Relaxed structures from a DFT study of an As vacancy near the interface of Al2O3 on Ga-terminated GaAs(001)

They can include metastable forms and reference structures, such as a clean host or a free molecule. Learned potentials proposed many of the starting structures, and made any amorphous part.

A periodic cell (Al56As47Ga56H2O95, charge -2, net moment 1 μB), relaxed in r2SCAN:
256
Lattice="11.3358 0 0 0 11.3358 0 -0.0466 0.1965 31.2178" pbc="T T T"
O 1.749 4.091 0.245
Ga 8.659 8.695 0.186
Ga 8.16 2.743 0.294
Ga 2.565 8.825 0.263
Ga 0.127 11.262 0.347
Ga 5.795 5.504 0.355
Ga 5.265 0.482 0.523
Ga 2.858 2.91 1.015
As 9.807 4.288 1.416
As 1.252 7.157 1.501
As 7.065 7.258 1.518
As 4.106 10.054 1.724
As 9.878 10.068 1.757
As 1.337 1.334 1.947
As 6.952 1.479 1.916
As 4.365 4.447 1.985
Ga 11.207 2.953 3.046
Ga 8.448 5.718 2.989
Ga 2.696 5.852 3.088
Ga 11.275 8.538 3.091
Ga 5.614 8.61 3.053
Ga 8.429 0.04 3.245
Ga 2.792 11.345 3.337
Ga 5.695 3 3.402
As 1.322 4.348 4.477
As 9.832 7.122 4.486
As 4.173 7.228 4.505
As 9.819 1.562 4.552
As 1.312 9.923 4.606
As 6.994 9.954 4.584
As 4.212 1.508 4.652
As 7.129 4.441 4.679
Ga 11.25 5.734 5.947
Ga 11.236 0.091 5.958
Ga 2.742 2.952 5.977
Ga 5.616 5.88 6.034
Ga 8.434 8.523 6.001
Ga 2.775 8.572 6.01
Ga 5.626 0.088 6.069
Ga 8.431 2.879 6.102
As 1.302 1.529 7.366
As 4.216 4.345 7.362
As 9.843 4.365 7.422
As 1.367 7.118 7.371
As 4.15 10.014 7.4
As 9.858 9.981 7.362
As 7.104 1.363 7.54
As 6.942 7.339 7.549
Ga 2.736 0.111 8.773
Ga 5.617 2.868 8.784
Ga 11.223 2.906 8.825
Ga 2.809 5.748 8.8
Ga 8.399 5.805 8.815
Ga 11.289 8.569 8.763
Ga 5.624 9.017 9.149
Ga 8.362 10.977 9.135
As 4.258 1.39 10.193
As 9.836 1.415 10.188
As 1.367 4.319 10.159
As 7.013 4.319 10.218
As 4.185 7.22 10.19
As 9.785 7.272 10.203
As 1.357 9.993 10.225
Ga 5.742 10.832 11.208
Ga 8.333 9.092 11.325
Ga 2.804 2.874 11.548
Ga 11.249 5.772 11.532
Ga 8.383 2.781 11.606
Ga 5.627 5.836 11.596
Ga 11.302 0.113 11.654
Ga 2.751 8.541 11.681
As 6.922 1.247 12.908
As 4.184 4.333 12.915
As 9.861 4.288 12.887
As 7.056 7.388 12.895
As 1.405 1.541 13.045
As 4.251 9.989 13.012
As 9.909 9.98 13.045
As 1.306 7.085 13.052
Ga 8.473 5.815 14.142
Ga 5.534 2.849 14.273
Ga 2.917 0.159 14.396
Ga 11.263 2.979 14.404
Ga 2.782 5.651 14.408
Ga 8.432 11.324 14.425
Ga 5.568 8.563 14.521
Ga 11.311 8.575 14.478
As 7.001 4.415 15.473
As 9.866 1.483 15.779
As 9.823 7.034 15.795
As 1.606 9.963 15.755
As 1.349 4.3 15.936
As 4.035 7.129 15.855
As 4.144 1.646 15.951
As 7.09 9.945 16.045
Ga 8.222 2.902 16.849
Ga 0.23 0.186 16.945
Ga 5.654 5.762 17.001
Ga 5.817 0.38 17.181
Ga 0.152 5.968 17.287
Ga 8.207 8.028 17.307
Ga 2.387 2.719 17.564
Ga 2.69 8.508 17.57
O 6.983 1.789 17.868
O 6.68 7.125 17.93
O 0.923 7.659 17.883
H 5.087 4.708 18.042
O 1.287 1.244 18.176
O 8.694 3.7 18.436
O 11.163 10.413 18.414
O 4.314 8.384 18.631
O 4.791 11.203 18.663
O 9.448 8.009 18.843
Al 11.135 8.701 18.781
O 11.251 5.084 18.912
O 2.82 3.884 18.988
O 2.295 9.993 19.237
Al 7.55 2.442 19.465
Al 5.833 7.614 19.502
Al 1.118 11.303 19.533
Al 10.026 3.878 19.653
Al 3.98 9.743 19.754
Al 4.395 4.041 20.045
Al 5.224 0.77 20.065
O 6.397 3.777 20.085
Al 1.387 4.746 20.091
O 4.94 6.065 20.205
O 6.932 0.744 20.3
O 9.135 2.309 20.292
O 0.338 3.171 20.343
O 1.893 6.588 20.269
O 7.359 6.914 20.389
O 6.09 9.292 20.442
Al 8.898 7.698 20.552
O -0.008 8.592 20.573
O 4.365 2.215 20.655
Al 7.237 5.206 20.796
O 10.905 11.291 20.767
O 9.052 4.909 20.854
O 1.862 0.895 21.003
Al 3.48 6.691 21.017
O 8.754 9.375 21.107
O 3.823 8.445 21.152
Al 7.343 10.501 21.189
O 4.298 11.005 21.165
Al 9.742 1.134 21.343
O 3.112 4.652 21.262
Al 0.591 7.073 21.392
O 0.323 5.294 21.65
Al 10.426 9.802 21.569
Al 0.906 2.22 21.665
Al 3.412 1.167 21.787
O 9.893 7.14 22.042
O 8.568 0.258 22.223
Al 5.027 9.284 22.207
Al 10.002 5.267 22.379
O 6.763 5.219 22.52
O 10.771 1.853 22.616
O 2.153 2.77 22.823
O 6.477 10.335 22.836
O 3.549 6.553 22.902
Al 2.982 4.493 23.02
O 1.058 7.688 23.007
O 6.034 7.881 23.028
O 6.675 2.123 23.261
O 9.024 3.863 23.313
Al 5.392 6.195 23.315
O 10.759 9.7 23.31
O 3.988 0.863 23.443
Al 7.233 3.808 23.505
O 4.632 4.376 23.618
O 3.728 9.417 23.587
Al 7.659 0.357 23.748
Al 10.652 7.626 23.811
Al 2.657 7.925 23.775
Al 9.845 2.465 23.996
O 10.638 5.831 24.022
Al 7.129 8.877 24.077
O 1.491 0.703 24.276
Al 5.333 1.631 24.27
Al 3.081 10.904 24.444
Al 0.379 10.683 24.463
Al 1.541 2.592 24.607
O 2.035 4.461 24.56
O 8.245 10.2 24.567
O 8.769 7.817 24.679
O 8.764 1.402 24.837
O 11.158 3.097 24.959
O 1.761 9.703 25.006
O 5.297 6.296 25.072
O 6.418 0.508 25.206
O 6.818 4.223 25.158
Al 5.006 4.463 25.404
Al 10.867 4.817 25.4
O 4.677 2.653 25.521
O 2.332 7.197 25.462
Al 9.478 9.388 25.501
O 11.02 8.178 25.56
O 6.106 8.97 25.621
O 10.61 10.783 25.821
O 3.982 11.403 25.93
Al 2.246 5.476 26.02
Al 1.335 8.476 26.22
O 9.387 5.14 26.329
Al 5.849 7.345 26.336
Al 7.797 1.154 26.418
O 2.026 2.316 26.372
Al 5.645 10.539 26.38
Al 8.956 7.106 26.502
Al 3.699 1.734 26.607
O 3.758 4.876 26.644
Al 7.602 4.575 26.722
O 0.624 5.248 26.736
O 7.332 6.515 26.816
O 7.918 2.786 27.039
O 8.873 8.918 27.095
O 4.613 7.247 27.586
Al 10.541 11.093 27.552
O 6.694 11.492 27.608
O 2.08 9.026 27.747
O 9.085 0.7 27.795
Al 0.858 2.308 27.773
O 6.044 4.534 27.799
O 4.817 9.852 27.853
O 0.701 0.562 28.017
O 10.668 3.171 27.989
O 9.939 6.925 27.995
Al 10.392 5.184 28.109
O 4.341 1.677 28.225
Al 4.502 5.55 28.268
Al 9.009 2.652 28.433
Al 3.733 8.544 28.392
O 11.002 9.704 28.511
O 8.613 4.522 28.736
Al 9.646 8.556 28.779
Al 4.804 11.313 28.802
Al 1.414 10.353 28.936
O 1.86 2.854 29.112
O 3.002 5.416 29.086
Al 7.682 11.458 29.232
Al 6.938 4.855 29.302
O 3.004 11.303 29.303
Al 3.126 1.732 29.55
O 0.085 5.348 29.592
O 5.662 6.022 29.744
O 8.417 9.843 29.712
Al 1.706 4.592 29.794
O 8.276 1.848 29.879
O 3.488 8.505 30.066
O 6 11.457 30.093
H 10.79 0.961 30.409
O 9.776 7.728 30.473
O 1.162 10.143 30.716
O 6.901 4.219 30.93
O 3.937 1.98 31.065
Ga 10.85 6.26 31.171

A periodic cell (Al56As47Ga56H2O95, charge -1), relaxed in r2SCAN:
256
Lattice="11.3358 0 0 0 11.3358 0 -0.0466 0.1965 31.2178" pbc="T T T"
Ga 8.666 8.686 0.19
Ga 8.16 2.733 0.293
O 1.745 4.082 0.257
Ga 2.566 8.822 0.263
Ga 5.801 5.495 0.357
Ga 0.134 11.257 0.353
Ga 5.262 0.478 0.522
Ga 2.861 2.902 1.018
As 9.809 4.28 1.427
As 1.253 7.153 1.509
As 7.075 7.242 1.533
As 4.106 10.049 1.733
As 9.884 10.06 1.765
As 6.95 1.475 1.921
As 1.345 1.326 1.962
As 4.37 4.438 1.992
Ga 11.212 2.949 3.045
Ga 8.454 5.7 3.008
Ga 5.621 8.602 3.047
Ga 2.701 5.847 3.083
Ga 11.277 8.531 3.098
Ga 8.427 0.032 3.238
Ga 5.7 2.994 3.412
Ga 2.799 11.338 3.352
As 1.33 4.343 4.477
As 9.828 7.124 4.504
As 4.185 7.221 4.505
As 9.817 1.55 4.551
As 1.314 9.916 4.625
As 6.997 9.947 4.589
As 4.232 1.493 4.674
As 7.135 4.417 4.719
Ga 11.253 5.726 5.935
Ga 11.23 0.092 5.955
Ga 2.754 2.949 5.967
Ga 5.621 5.887 6.045
Ga 8.42 8.523 6.015
Ga 2.795 8.562 6.007
Ga 5.648 0.067 6.09
Ga 8.444 2.834 6.132
As 1.297 1.533 7.349
As 4.234 4.334 7.36
As 9.841 4.361 7.415
As 1.389 7.103 7.353
As 4.155 10.009 7.424
As 9.867 9.969 7.381
As 7.125 1.298 7.613
As 6.929 7.363 7.588
Ga -0.002 8.556 8.741
Ga 2.71 0.114 8.755
Ga 5.635 2.868 8.785
Ga 11.244 2.927 8.802
Ga 2.815 5.732 8.782
Ga 8.391 5.795 8.8
Ga 5.525 8.982 9.225
Ga 8.536 11.002 9.231
As 4.185 1.455 10.16
As 9.894 1.472 10.232
As 1.375 4.326 10.153
As 7.017 4.324 10.219
As 4.145 7.191 10.224
As 9.859 7.208 10.152
As 1.358 9.997 10.226
Ga 8.515 9.018 11.218
Ga 5.571 10.964 11.172
Ga 11.276 5.752 11.542
Ga 8.379 2.803 11.618
Ga 2.786 2.913 11.567
Ga 5.643 5.843 11.6
Ga 0.005 0.132 11.676
Ga 2.726 8.544 11.698
As 7.08 7.446 12.827
As 6.909 1.244 12.873
As 9.864 4.299 12.893
As 4.189 4.355 12.919
As 4.232 10.002 13.004
As 9.911 9.999 13.022
As 1.416 1.567 13.066
As 1.297 7.085 13.065
Ga 8.477 5.856 14.113
Ga 5.528 2.854 14.265
Ga 2.917 0.173 14.408
Ga 11.26 2.996 14.422
Ga 2.797 5.678 14.424
Ga 8.413 11.324 14.409
Ga 5.586 8.59 14.496
Ga 11.293 8.577 14.477
As 7.001 4.441 15.438
As 1.588 9.974 15.742
As 9.85 1.49 15.762
As 9.818 7.042 15.794
As 4.039 7.183 15.843
As 4.151 1.653 15.949
As 1.358 4.316 15.937
As 7.091 9.955 16.038
Ga 8.22 2.931 16.834
Ga 0.218 0.198 16.937
Ga 5.642 5.785 16.975
Ga 5.825 0.394 17.184
Ga 0.161 5.982 17.291
Ga 8.202 8.032 17.308
Ga 2.386 2.729 17.567
Ga 2.665 8.572 17.616
O 6.99 1.806 17.845
O 6.676 7.131 17.919
O 0.913 7.679 17.879
H 5.08 4.725 17.997
O 1.289 1.246 18.16
O 8.697 3.715 18.421
O 11.171 10.415 18.404
O 4.316 8.391 18.621
O 4.798 11.225 18.661
O 9.433 8.014 18.841
Al 11.115 8.706 18.784
O 11.252 5.094 18.906
O 2.829 3.889 18.98
O 2.319 9.992 19.201
Al 7.549 2.448 19.453
Al 5.824 7.609 19.495
Al 1.123 11.301 19.523
Al 10.026 3.884 19.646
Al 4.015 9.75 19.757
Al 5.218 0.789 20.073
O 6.393 3.782 20.067
Al 4.389 4.049 20.054
Al 1.385 4.754 20.098
O 4.921 6.059 20.192
O 6.929 0.756 20.287
O 9.137 2.31 20.271
O 0.342 3.175 20.329
O 1.884 6.598 20.267
O 7.346 6.912 20.382
O 6.078 9.302 20.423
Al 8.884 7.698 20.556
O -0.014 8.6 20.57
O 4.358 2.229 20.668
O 9.048 4.91 20.847
Al 7.236 5.202 20.792
O 10.899 11.292 20.756
O 1.861 0.892 20.986
Al 3.471 6.698 21.016
O 3.827 8.45 21.145
O 8.744 9.376 21.102
Al 7.335 10.507 21.183
O 4.292 11.016 21.162
Al 9.735 1.137 21.331
O 3.091 4.654 21.258
Al 0.579 7.077 21.393
O 0.315 5.295 21.644
Al 10.416 9.808 21.571
Al 0.901 2.217 21.652
Al 3.4 1.179 21.797
O 9.887 7.139 22.037
O 8.563 0.262 22.215
Al 5.022 9.281 22.219
Al 9.995 5.264 22.378
O 6.756 5.213 22.514
O 10.766 1.858 22.602
O 2.158 2.753 22.811
O 6.472 10.335 22.829
O 3.545 6.556 22.897
Al 2.976 4.486 23.016
O 1.051 7.686 23.007
O 6.034 7.879 23.024
O 6.669 2.116 23.26
O 9.017 3.859 23.306
Al 5.387 6.192 23.314
O 10.755 9.7 23.309
O 3.985 0.855 23.446
Al 7.226 3.803 23.503
O 4.627 4.376 23.611
O 3.723 9.411 23.588
Al 7.658 0.353 23.746
Al 10.647 7.623 23.815
Al 2.649 7.922 23.779
Al 9.841 2.461 23.99
O 10.631 5.827 24.02
Al 7.13 8.869 24.079
O 1.486 0.697 24.275
Al 5.331 1.621 24.273
Al 3.077 10.898 24.448
Al 0.375 10.675 24.467
Al 1.537 2.581 24.606
O 2.032 4.449 24.554
O 8.244 10.195 24.562
O 8.766 7.812 24.68
O 8.762 1.398 24.835
O 11.155 3.092 24.952
O 1.759 9.696 25.009
O 5.291 6.292 25.07
O 6.418 0.501 25.209
O 6.811 4.217 25.155
Al 4.998 4.459 25.399
Al 10.861 4.811 25.399
O 4.671 2.65 25.516
O 2.326 7.188 25.462
Al 9.474 9.384 25.505
O 11.016 8.175 25.562
O 6.105 8.963 25.62
O 10.606 10.778 25.825
O 3.981 11.398 25.933
Al 2.242 5.466 26.016
Al 1.332 8.468 26.224
O 9.382 5.134 26.331
Al 5.844 7.339 26.337
Al 7.794 1.15 26.419
O 2.021 2.309 26.373
Al 5.642 10.531 26.38
Al 8.954 7.099 26.505
Al 3.697 1.731 26.607
O 3.755 4.871 26.645
Al 7.596 4.57 26.719
O 0.621 5.239 26.735
O 7.329 6.508 26.816
O 7.918 2.782 27.042
O 8.87 8.912 27.099
O 4.611 7.238 27.592
Al 10.538 11.087 27.557
O 6.685 11.489 27.615
O 9.079 0.69 27.802
Al 0.858 2.301 27.776
O 6.045 4.528 27.807
O 2.079 9.019 27.752
O 4.817 9.844 27.855
O 0.698 0.556 28.025
O 10.668 3.164 27.992
O 9.938 6.917 28
Al 10.393 5.175 28.111
O 4.34 1.675 28.225
Al 4.504 5.54 28.27
Al 9.008 2.649 28.437
Al 3.733 8.538 28.397
O 11.001 9.699 28.519
O 8.62 4.514 28.749
Al 9.647 8.548 28.78
Al 4.814 11.311 28.795
Al 1.415 10.349 28.936
O 1.857 2.843 29.121
O 3.014 5.395 29.105
Al 7.684 11.451 29.233
Al 6.943 4.851 29.305
O 3.01 11.295 29.306
Al 3.128 1.723 29.55
O 0.089 5.341 29.598
O 8.417 9.834 29.723
Al 1.709 4.579 29.803
O 5.671 6.021 29.752
O 8.28 1.842 29.886
O 3.49 8.493 30.073
O 6.001 11.453 30.099
H 10.793 0.97 30.431
O 9.781 7.719 30.48
O 1.165 10.141 30.721
O 6.905 4.213 30.937
O 3.933 1.973 31.071
Ga 10.852 6.252 31.172

A periodic cell (Al56As47Ga56H2O95, charge -1), relaxed in r2SCAN:
256
Lattice="11.3358 0 0 0 11.3358 0 -0.0466 0.1965 31.2178" pbc="T T T"
Ga 8.68 8.693 0.193
Ga 8.161 2.733 0.292
O 1.745 4.079 0.255
Ga 2.57 8.819 0.263
Ga 5.797 5.492 0.356
Ga 0.13 11.247 0.351
Ga 5.251 0.461 0.522
Ga 2.862 2.902 1.017
As 9.809 4.287 1.42
As 1.263 7.15 1.512
As 7.061 7.267 1.511
As 9.914 10.04 1.786
As 4.074 10.057 1.756
As 6.964 1.437 1.898
As 1.335 1.328 1.951
As 4.376 4.429 1.998
Ga 11.21 2.95 3.04
Ga 8.455 5.747 2.967
Ga 5.61 8.614 3.047
Ga 2.702 5.843 3.084
Ga 11.327 8.529 3.135
Ga 8.444 11.354 3.239
Ga 5.702 2.937 3.38
Ga 2.743 11.338 3.378
As 9.84 1.53 4.549
As 1.326 4.341 4.476
As 9.843 7.14 4.501
As 4.161 7.244 4.504
As 7.134 4.419 4.607
As 6.997 9.948 4.587
As 4.206 1.472 4.671
As 1.318 9.918 4.733
Ga 5.586 5.81 5.923
Ga 11.279 5.756 5.934
Ga 2.725 2.925 5.967
Ga 8.477 2.923 6.013
Ga 8.446 8.55 6.013
Ga 5.622 0.047 6.086
Ga 11.156 0.063 6.069
Ga 2.879 8.598 6.123
As 4.147 4.4 7.318
As 1.361 1.452 7.39
As 7.023 1.54 7.421
As 9.924 4.303 7.377
As 7.02 7.132 7.402
As 1.325 7.192 7.39
As 4.39 9.918 7.614
As 9.638 10.073 7.554
Ga 5.556 2.987 8.735
Ga 8.463 5.687 8.748
Ga 11.289 2.875 8.803
Ga 2.757 5.784 8.78
Ga 11.216 8.638 8.788
Ga 2.822 11.38 8.812
Ga 8.052 0.154 9.224
Ga 5.984 8.513 9.207
As 9.796 7.177 10.149
As 4.23 1.516 10.164
As 9.854 1.505 10.233
As 1.363 4.332 10.152
As 7.011 4.33 10.213
As 4.177 7.159 10.218
As 1.353 10.002 10.233
Ga 6.055 0.152 11.211
Ga 7.958 8.536 11.163
Ga 11.297 5.802 11.537
Ga 2.74 2.886 11.569
Ga 8.447 2.916 11.645
Ga 5.557 5.736 11.633
Ga 2.837 8.626 11.662
Ga 11.221 11.389 11.654
As 9.664 9.879 12.828
As 4.446 10.125 12.831
As 9.931 4.354 12.931
As 1.361 1.497 13.023
As 4.106 4.314 12.969
As 1.339 7.169 13.013
As 6.948 7.229 13.005
As 7.022 1.484 13.067
Ga 8.498 5.792 14.214
Ga 2.962 0.141 14.312
Ga 5.486 2.93 14.377
Ga 11.289 2.969 14.42
Ga 2.751 5.725 14.427
Ga 11.214 8.623 14.36
Ga 8.449 11.293 14.403
Ga 5.542 8.654 14.493
As 7.001 4.443 15.538
As 1.582 9.968 15.656
As 9.874 1.463 15.756
As 9.833 7.076 15.795
As 4.025 7.219 15.837
As 1.355 4.319 15.941
As 4.123 1.619 15.954
As 7.09 9.963 16.034
Ga 8.227 2.879 16.849
Ga 0.262 0.192 16.911
Ga 5.634 5.838 16.996
Ga 5.818 0.385 17.19
Ga 0.156 5.986 17.291
Ga 8.207 8.051 17.309
Ga 2.394 2.725 17.563
Ga 2.664 8.562 17.598
O 6.989 1.779 17.864
O 6.68 7.165 17.932
O 0.92 7.68 17.876
H 5.023 4.798 18.009
O 1.299 1.245 18.154
O 8.712 3.682 18.424
O 11.186 10.414 18.376
O 4.314 8.382 18.63
O 4.798 11.214 18.67
O 9.44 8.021 18.839
Al 11.124 8.71 18.778
O 11.25 5.097 18.908
O 2.832 3.88 18.982
O 2.316 9.99 19.18
Al 7.549 2.438 19.468
Al 5.828 7.62 19.513
Al 1.122 11.302 19.511
Al 10.027 3.879 19.653
Al 4.003 9.744 19.756
Al 5.218 0.777 20.082
O 6.389 3.782 20.06
Al 4.389 4.039 20.061
Al 1.385 4.752 20.097
O 4.936 6.065 20.217
O 6.928 0.75 20.303
O 9.128 2.316 20.301
O 0.341 3.171 20.327
O 1.886 6.594 20.267
O 7.353 6.915 20.385
O 6.08 9.3 20.438
Al 8.893 7.696 20.553
O -0.007 8.602 20.565
O 4.36 2.222 20.673
O 10.894 11.288 20.741
O 9.046 4.913 20.845
Al 7.23 5.205 20.792
O 1.859 0.886 20.982
Al 3.472 6.699 21.019
O 3.819 8.452 21.15
O 8.748 9.372 21.104
Al 7.339 10.501 21.193
O 4.285 11.009 21.166
Al 9.738 1.13 21.337
O 3.093 4.65 21.257
Al 0.579 7.074 21.392
Al 0.902 2.213 21.649
O 0.317 5.29 21.644
Al 10.42 9.806 21.568
Al 3.395 1.175 21.801
O 9.897 7.139 22.033
O 8.57 0.251 22.222
Al 5.02 9.283 22.219
Al 9.996 5.262 22.377
O 6.76 5.21 22.516
O 10.773 1.846 22.606
O 2.162 2.746 22.807
O 6.473 10.333 22.836
O 3.545 6.552 22.898
Al 2.979 4.484 23.016
O 1.053 7.683 23.007
O 6.033 7.877 23.024
O 6.674 2.112 23.261
O 9.022 3.854 23.304
Al 5.389 6.19 23.311
O 10.76 9.7 23.306
O 3.987 0.851 23.448
Al 7.231 3.799 23.503
O 4.629 4.372 23.608
O 3.725 9.408 23.592
Al 7.661 0.35 23.75
Al 10.65 7.62 23.815
Al 2.651 7.918 23.78
Al 9.845 2.456 23.99
O 10.632 5.824 24.019
Al 7.13 8.867 24.08
O 1.49 0.693 24.276
Al 5.334 1.618 24.273
Al 0.377 10.673 24.467
Al 3.08 10.895 24.451
Al 1.54 2.577 24.605
O 2.035 4.443 24.552
O 8.246 10.191 24.566
O 8.769 7.809 24.68
O 8.765 1.396 24.836
O 11.158 3.089 24.952
O 1.76 9.694 25.013
O 5.293 6.288 25.068
O 6.421 0.499 25.212
O 6.813 4.214 25.154
Al 5 4.456 25.396
Al 10.862 4.807 25.397
O 4.674 2.647 25.516
O 2.327 7.184 25.462
Al 9.475 9.38 25.507
O 11.018 8.172 25.562
O 6.106 8.96 25.621
O 10.607 10.775 25.825
O 3.983 11.395 25.935
Al 2.244 5.461 26.014
Al 1.334 8.464 26.226
O 9.384 5.13 26.331
Al 5.845 7.335 26.336
Al 7.796 1.147 26.421
O 2.024 2.306 26.373
Al 5.645 10.528 26.381
Al 8.954 7.095 26.505
Al 3.7 1.729 26.607
O 3.756 4.867 26.643
Al 7.597 4.567 26.718
O 0.623 5.235 26.733
O 7.329 6.504 26.815
O 7.919 2.779 27.042
O 8.87 8.908 27.101
O 4.613 7.234 27.59
Al 10.54 11.086 27.556
O 6.688 11.485 27.617
O 9.082 0.689 27.801
Al 0.86 2.299 27.775
O 6.047 4.524 27.806
O 2.081 9.013 27.755
O 4.818 9.84 27.854
O 0.7 0.554 28.024
O 10.67 3.162 27.992
O 9.94 6.914 27.999
Al 10.395 5.172 28.111
O 4.342 1.671 28.226
Al 4.505 5.536 28.268
Al 9.01 2.646 28.435
Al 3.737 8.533 28.399
O 11.004 9.696 28.515
O 8.62 4.511 28.749
Al 9.651 8.545 28.779
Al 4.812 11.306 28.794
Al 1.416 10.345 28.935
O 1.859 2.841 29.12
O 3.015 5.394 29.102
Al 7.683 11.45 29.236
Al 6.943 4.847 29.305
O 3.01 11.293 29.306
Al 3.129 1.721 29.55
O 0.092 5.341 29.596
O 8.426 9.84 29.729
Al 1.71 4.577 29.801
O 5.67 6.016 29.751
O 8.277 1.841 29.884
O 3.501 8.495 30.077
O 5.996 11.442 30.1
H 10.777 0.949 30.427
O 9.785 7.718 30.479
O 1.166 10.134 30.719
O 6.903 4.211 30.938
O 3.935 1.971 31.071
Ga 10.858 6.252 31.17
